ScTlGeCl6, (11-20) film, about 10 Å thick (on the ordered crystal's own axes), with F for the outermost Cl; vdW-DF3-opt2; ionization potential: 6.65 eV
tin(II) oxide(010) (P212121), 10.9 Å thick film; r2SCAN; ionization potential: 5.14 eV [experimental value: SnO (P4/nmm): ionisation energy 4.65 eV (film, p-type, measured in air, photoelectron spectroscopy in air)]
NaAcPo2 (R-3m), (11-20) surface, 7.2 Å film; r2SCAN; ionization potential: 4.06 eV
K2TlBr3(001) (Immm), 7.0 Å thick film; r2SCAN; ionization potential: 5.02 eV
gallium orthotantalate(100) (C2/m), 18.0 Å thick film; r2SCAN; ionization potential: 4.81 eV
Pt2SSe3, 2D sheet; r2SCAN; ionization potential: 6.11 eV
CaMgGe (Pnma), (100) surface, 11.1 Å film; HSE03+SOC; ionization potential: 2.13 eV
Ti2TeSe6 (C2/m), 2D sheet, thickness of 2 layers; MS-B86bl; ionization potential: 5.23 eV
BiSb2GaSe6 (Cm), 2D sheet, thickness of 2 layers; HSEsol+SOC (remark: doubtful); ionization potential: 5.88 eV
cesium diiodobromide(001) (Pnma), 14.5 Å thick film; TASK; ionization potential: 6.38 eV
Ca2LuSbO6(11-20) (R-3), 5.7 Å thick film; PBEsol; ionization potential: 5.84 eV
Bi2Se2Te, 2D sheet; LDA (remark: doubtful); ionization potential: 5.57 eV
Sn5Se4(010) (P21/c), 11.4 Å thick film; r2SCAN; ionization potential: 4.41 eV
Ag2TlAsS4(010) (I222), 6.8 Å thick film; PBEsol; ionization potential: 5.31 eV
Cs2CaClI3(100) (Immm), 10.7 Å thick film; WC; ionization potential: 5.42 eV
Rb2LiRhH6(11-20) (P-3m1), 8.9 Å thick film; TM; ionization potential: 4.30 eV
ZnPbF6 (R-3), (10-10) surface, 7.6 Å film; r2SCAN; ionization potential: 8.82 eV
zinc monoxide(110) (I4cm), 4.5 Å thick film; PBEsol; ionization potential: 5.78 eV [experimental value: ZnO (P63mc): ionisation energy 7.82 eV (photothreshold)]
Li5CuO4(100) (P-1), 6.6 Å thick film; r2SCAN+D3(BJ); ionization potential: 4.43 eV
Pb3Sn2SeTe4(100) (Imm2), 4.5 Å thick film; PBEsol; ionization potential: 4.40 eV
ScBiO3(001) (P21/c), 7.5 Å thick film; TM; ionization potential: 5.71 eV
RbY2TlS4(11-20) (P-6m2), 4.0 Å thick film; HISS; ionization potential: 6.23 eV
RbMgIrCl6(11-20) (P312), 6.3 Å thick film; r2SCAN; ionization potential: 6.56 eV
Mg2AgInS4 (Cm), (010) surface, 8.1 Å film; r2SCAN+D4; ionization potential: 5.89 eV
TlCdInBr6(11-20) (P312), 3.5 Å thick film; PBEsol; ionization potential: 6.95 eV
GeBi2S2Te2 (R3m), 2D sheet, 1L; HSE06 (remark: doubtful); ionization potential: 5.12 eV
silver tetrachloroaurate, 2D sheet; GAM; ionization potential: 6.98 eV
RbBaBr3(100) (Pmmn), 4.9 Å thick film; LDA; ionization potential: 6.64 eV
Y2NBi(100) (P4/nmm), 4.5 Å thick film; PBEsol; ionization potential: 3.65 eV
pyroxene-type iron metagermanate(001), 10.0 Å thick film; EV93; ionization potential: 4.11 eV
Ga2AsSb (I-42d), (110) surface, 8.4 Å film; TASK; ionization potential: 4.92 eV
zirconium orthogermanate(010) (P21/c), 4.7 Å thick film; WC; ionization potential: 7.49 eV